DFT results

| Compound | Case | Functional | Remark | Vertical CTL (+2 → +1) referenced to the Si VBM [eV] | Reorganization energy in the final charge state, q = +2 → +1 [eV] | Vertical CTL (+1 → +2) referenced to the Si VBM [eV] | Reorganization energy in the final charge state, q = +1 → +2 [eV] | ΔQ (+2/+1) [amu^½ Å] |
|---|---|---|---|---|---|---|---|---|
| silicon vacancy (V_Si) in the vicinity of the Si(001)-Si4O5N2 interface | depth 3.3 Å in Si (interface 2), site coordinated by 4 Si | HSE06 | one site in one model; one charge is only metastable; includes a wider rearrangement of the stack; the carrier is trapped on other atoms nearby; its rebonding leaves an atom further out short of a bond; not converged with the cell's size; this method missed its lab check | -0.09 | 0.12 | -0.36 | 0.15 | 1.7 |